First-principles data

Formula & Space group & System & Method & Remark & Substitutional energy [eV] \\
\hline
CdHg3STe3 & Amm2 & Sb substituting for S, 1 in 4 & SOGGA11 & - & 1.45 \\
LaCo4B & P6/mmm & Y substituting for La (18-fold site), 1 in 6 & PET-OMat-S (machine-learned potential) & - & -0.66 \\
orthorhombic Au4GaGe3La2 & C222 & substitutional arsenic on the germanium site (4-fold site), 1 in 9 & r2SCAN & - & 0.02 \\
monoclinic Sb4SeTe5 & Cm & substitutional bromine on the tellurium site (site 3 of 5), 1 in 15 & rVV10 & doubtful & -0.77 \\
rhombohedral CoO2Pt & R-3m & substitutional lithium on the cobalt site, 1 in 7 & HSE06 & - & 0.57 \\
orthorhombic Cu2RbS4V & Ama2 & substitutional potassium on the rubidium site, 1 in 4 & PET-OMat-S (machine-learned potential) & - & 0.11 \\
akimotoite (magnesium metasilicate) & R-3 & substitutional antimony on the magnesium site, 1 in 14 & HSE06 & - & 9.26 \\
orthorhombic N7Sc4Y3 & Imm2 & substitutional silicon on the nitrogen site (site 3 of 7), 1 in 14 & PET-OMat-S (machine-learned potential) & - & 5.34 \\